Simulation summary

At the DFT-HSE06 level, sodium yttrium oxide (C2/c, #15) shows a calculated energy gap of 6.0 eV.